First-principles data

CoPt₇Ge₄ (No. 6) by PET-OMat-S (machine-learned potential) (remark: doubtful: the cell and its end members may not have kept one structure) -> mixing energy relative to Co₂Ge and Pt₂Ge in the Pnma structure 42.35 meV per atom